Calculated properties

* SbN2Te2 (C2/m): r²SCAN+rVV10 plasma frequency 2.59 eV, rms Fermi velocity 4.59 ×10⁵ m/s, resistivity times mean free path 37.9 ×10⁻¹⁶ Ω m², lowest plasma frequency 0.11 eV, highest plasma frequency 3.19 eV, resistivity times mean free path along best axis 25.0 ×10⁻¹⁶ Ω m²
* barium rhodium palladium antimonide (Ba2RhPd3Sb4) (P-4m2, No. 115): r2SCAN plasma frequency 3.91 eV, rms Fermi velocity 4.96 ×10⁵ m/s, resistivity times mean free path 17.4 ×10⁻¹⁶ Ω m², lowest plasma frequency 1.31 eV, highest plasma frequency 4.70 eV, resistivity times mean free path along best axis 12.2 ×10⁻¹⁶ Ω m²
* BaNiGa (P21/c): r2SCAN plasma frequency 2.15 eV, rms Fermi velocity 2.61 ×10⁵ m/s, resistivity times mean free path 29.5 ×10⁻¹⁶ Ω m², lowest plasma frequency 1.75 eV, highest plasma frequency 2.38 eV, resistivity times mean free path along best axis 24.2 ×10⁻¹⁶ Ω m²
* Sr-Mg-Pd compound SrMg8Pd4 (I4/mmm, No. 139): r2SCAN plasma frequency 5.07 eV, rms Fermi velocity 6.89 ×10⁵ m/s, resistivity times mean free path 14.0 ×10⁻¹⁶ Ω m², lowest plasma frequency 3.99 eV, highest plasma frequency 5.53 eV, resistivity times mean free path along best axis 12.0 ×10⁻¹⁶ Ω m²